Calculated properties

* L12 TaIr3: DFT (r2SCAN) density of states N(E) averaged over approximately EF ± 0.2 eV 0.309 states/eV per atom, mean Fermi speed 6.641 10⁵ m/s
* PtCuSn2 in Pnnm, +1.5% biaxial strain in the (001) plane: DFT (LDA) density of states N(E) averaged over approximately EF ± 0.2 eV 0.385 states/eV per atom